Computed values

vertical MoSSe/antimonene heterostructure of monolayers by r2SCAN+rVV10 => E_bind 13.85 meV/Å², vertical distance between the layers 3.699 angstrom, interface dipole 0.002 eV
vertical PtSe2/MoS2 heterostructure of monolayers by r2SCAN+rVV10 => E_bind 16.01 meV/Å², vertical distance between the layers 3.453 angstrom, interface dipole -0.032 eV
vertical GaSe/HfNCl heterostructure of monolayers by r2SCAN+rVV10 => E_bind 12.35 meV/Å², vertical distance between the layers 3.525 angstrom, interface dipole 0.056 eV
vertical MoTeS/WTeS heterostructure of monolayers by r2SCAN+rVV10 => E_bind 17.84 meV/Å², vertical distance between the layers 3.326 angstrom, interface dipole 0.046 eV
PdS2 on SnSe2 by r2SCAN+rVV10 => E_bind 14.16 meV/Å², vertical distance between the layers 3.314 angstrom, interface dipole -0.01 eV
ZrSeS on MoTeSe by r2SCAN+rVV10 => E_bind 15.34 meV/Å², vertical distance between the layers 3.378 angstrom, interface dipole 0.056 eV
vertical WSSe/MoxW1−xS2 (x = 0.25) heterostructure of monolayers by r2SCAN+rVV10 => E_bind 18.05 meV/Å², vertical distance between the layers 3.474 angstrom, interface dipole -0.065 eV
BiOBr on MoTe2 by r2SCAN+rVV10 => E_bind 13.65 meV/Å², vertical distance between the layers 3.703 angstrom, interface dipole -0.02 eV